compound  case  functional  remark  lowest harmonic normal-mode frequency within the band [cm-1]  maximum harmonic wavenumber among the band's modes [cm-1]
otherwise H-terminated Si(001)-2×1  band of the antisymmetric Si-H stretch of SiH3 bonded to Ge (2 modes per cell) at the reacting site after the step Si2H6(g) → SiH3* + SiH3* (at neighbouring atoms of two dimers in one row (bare Si and bare Ge)), computational cell 2.4 nm² in area  r2SCAN+rVV10  the product may have lower forms  2215  2220
hydroxylated α-cristobalite SiO2(101) (single silanols, 4.9 OH/nm²)  band of the umbrella of CH3 bonded to N (4 modes per cell) at the reacting site before the step O-Hf(C5H5)(NMe2)2* → O-HfH(C5H5)(NMe2)* + MeN=CH2 (earlier: HfCp(NMe2)3 binds at O-H and loses NMe2 as HNMe2), computational cell 1.6 nm² in area  r2SCAN+rVV10  such values missed their lab check in r2SCAN+rVV10  1426  1459